Simulation summary

At the LDA level, perovskite SrTiO3 with 1 Ga and 1 Nb both substituting for Ti per 8 formula units (lowest-energy configuration found, zero stress, space group P1, pseudocubic axes with a ≤ b ≤ c) (remark: the same calculation in r2SCAN+rVV10 missed its lab check; the cell is polar, so this may be a frozen ferroelectric's response; omits the quantum motion that keeps real SrTiO3 non-polar) shows a soft-mode frequency along a of 94 cm-1, a soft-mode frequency along b of 94 cm-1, a soft-mode frequency along c of 79 cm-1, a soft-mode share of the ionic permittivity along a of 0.31, a soft-mode share of the ionic permittivity along b of 0.44 and a soft-mode share of the ionic permittivity along c of 0.87. At the HSE06 (partly with r2SCAN force constants) + T-matrix and Boltzmann transport level, the point defect Al_C in 3C-SiC in No. 216 (q = +3, spin moment 2 μB, Al relaxed off-site into an interstitial-vacancy-like configuration, defect density 1e20 cm⁻³, without phonon-carrier scattering) (remark: the same calculation in r2SCAN missed its lab check on dopants that give free carriers; the defect's scattering is probably a little low; leaves out scattering by the defect's spin or reorientation; may not be converged in the phonon mesh; from a small supercell, whose images affect the defect strongly) shows a reduction of the lattice thermal conductivity at 300 K of 67 % and an added thermal resistivity at 300 K of 3.8 m K/kW. At the RPBE level, B19 MoRh (remark: not checked against measurements; the lattice has imaginary phonons at 295 K in one or more functionals) shows a ballistic conductance per area (across the (111) plane) of 1.22 ×10¹⁵ S/m² and a ballistic conductance per area (mean over all planes) of 1.15 ×10¹⁵ S/m². According to r2SCAN+rVV10, the reaction OH* → O* + H* (decomposition of an adsorbed fragment; the group's H moves to a surface N atom that is three or more bonds from its site, and its O atom bonds to a surface Al atom that is two bonds from its site) at two bonded surface atoms (Al-OH and N-H) on otherwise clean AlN(11-20) (calculated in a cell of 1.07 square nanometers) (remark: its k-points omit Γ, so the gap may be too wide) has a highest occupied level of the slab (before the step, relative to vacuum) of -5.90 eV and a lowest unoccupied level of the slab (before the step, relative to vacuum) of -2.46 eV. According to DD-PBE0, O interstitial in low-density amorphous InGaZnO4 (4.75 g/cm³) (at a site where it rests at charge 0 as a peroxide ion, with O bonded to Zn at 1.96 Å, Ga at 2.13 Å, and O bonded to Zn at 2.02 Å, In at 2.16 Å) (remark: a learned potential made the glass; not checked against measurements, and a related check on crystals missed; a single hole may be bound too weakly; one site in one model) has an effective correlation energy U of 0.17 eV. According to transition-state theory on optB88-vdW//r2SCAN+rVV10, the reaction MoO2Cl2 → MoO2Cl* + Cl* at a full inhibitor layer of (dimethylamino)trimethylsilane (bound by SiMe3(NMe2) + H* → SiC3H9* + C2H7N; 2.5 per nm²), less one molecule per cell, on a-HfO2 with a surface OH coverage of 6.7 per nm² (in-plane cell area 1.19 nm², pressure of the gas 10 Pa) (remark: not checked against measurements; from a constrained structure, not a true saddle; one patch of a glass that a learned potential made; the product can fall back, so it assumes a further step that takes 1 s; with estimated vibrations) has a log10 of the net rate per site in s⁻¹, ignoring competing reactions (250 °C) of 1.1, a log10 of the net rate per site in s⁻¹, ignoring competing reactions (400 °C) of -2.1 and a log10 of the net rate per site in s⁻¹, ignoring competing reactions (550 °C) of -4.2. At the optB88-vdW//rev-vdW-DF2 level, C2H5_ads → CH3CH_ads + H_ads on silicon-terminated tetragonal WSi2(112) (remark: not checked against measurements; the surface itself rearranges) shows a reaction energy (each species adsorbed separately) of 0.40 eV. According to HSE06, H_i at the a-SiO2/a-InGaZnO4 interface (model no. 2) (1.5 Å inside a-SiO2 from interface 1, O coordination number 1 (q = +1) and 1 (q = -1)) (remark: one site in one model; one charge is only metastable; includes a wider rearrangement of the stack; the H stays a proton, with its electrons on the stack's own atoms; this method missed its lab check) has a transition level above valence band of amorphous InGaZnO4 (0/-1) of 2.64 eV, a transition level below conduction band of amorphous InGaZnO4 (0/-1) of -0.02 eV, a transition level above valence band of amorphous SiO2 (0/-1) of 4.03 eV and a transition level below conduction band of amorphous SiO2 (0/-1) of 3.44 eV. According to r2SCAN on r2SCAN+rVV10 geometries, 2H-MoSe2 (P63/mmc) with Nb on 12.5% of the Mo sites (2.0×10²¹ cm⁻³) (bulk layered crystal, periodic array of neutral dopants, at the undoped r2SCAN+rVV10 lattice, no spin-orbit coupling) (remark: not checked against measurements) has a band velocity relative to the undoped band's (corrected for the array's band folding, at the Fermi surface) of 1.05, a spectral weight kept by the unfolded band (at the Fermi surface) of 90 %, a share of the band on Nb (at the Fermi surface) of 7.2 % and a share of the band on the replaced atom before doping (at the Fermi surface) of 9.3 %. At the PBEsol level, migration of the Cu_Au–V_Au pair in face-centered cubic Au (path: the lowest for long-range travel) (remark: a rival form or path lies close; this method missed its lab check) shows a lowest principal value of the saddle's elastic dipole less the ground state's orientation average (positive if it expands the crystal) of 1.5 eV, a middle principal value of the saddle's elastic dipole less the ground state's orientation average (positive if it expands the crystal) of 2.3 eV and a highest principal value of the saddle's elastic dipole less the ground state's orientation average (positive if it expands the crystal) of 5.8 eV. According to HSE06-D3(BJ)//r2SCAN+rVV10, the etch step (*O)2SiF2 + HF(g) + HF(g) → (*O)SiF3 + *OH + HF(g) (HF breaking the Si-O back bond, with a second HF as the proton's relay) on OH-terminated α-quartz SiO2(0001) (9.7 geminal silanols/nm²) (simulation cell with a 1.44 nm² cross-section parallel to the surface) (remark: r2SCAN+rVV10 missed its lab check on barriers; a higher saddle may lie on the way; the saddle covers only a later part of the step) has an activation barrier (from the adsorbed state) of 1.54 eV and a transition-state energy (relative to the separated reactants) of 0.43 eV. According to ωB97M-V without VV10//ωB97X-D3(BJ), gaseous WOCl4(NHMe2) (name: tetrachloro(dimethylamine)oxotungsten) has a dipole moment of 4.64 D. According to CCSD(T)//ωB97X-D3(BJ), the gas-phase dissociation ZnH(SiMe3) → Zn(SiMe3) + H (remark: not checked against measurements) has a bond dissociation energy at 0 K of 3.21 eV. At the r2SCAN level, vacancy-mediated migration of Li in NiSi in No. 62 (at a Si lattice site with a paired Si vacancy, cell axes ordered b < a < c) (remark: not checked against measurements; activation energies built on it missed their lab check) shows a migration barrier (along [010]) of 1.15 eV, a upper bound on the migration barrier (in all three dimensions) of 1.51 eV and a top of the highest hop in which the guest moves (above the lowest guest-vacancy pair) of 0.36 eV. According to r2SCAN, diffusion of the O vacancy along the (101) twin boundary in monoclinic ZrO2 (charge state q = +2) (remark: not checked against measurements; no finite-size charge correction) has a migration barrier (along [010]) of 1.34 eV, a migration barrier (along [-101]) of 0.75 eV and a migration barrier in the easiest direction minus the bulk's of 0.05 eV. According to RPBE + a wind-force scattering model, the jump of one solute Mn atom into a neighboring Ir vacancy in Ir in Fm-3m (2.72 Å jump with fractional vector 0, 0.5, 0.5) (remark: the same calculation in r2SCAN missed its lab check; its sign is often wrong in transition metals) has an electron-wind coefficient K, the wind's effective charge times the resistivity (negative if pushed along the electron flow) (current along the jump) of 27 μΩ cm.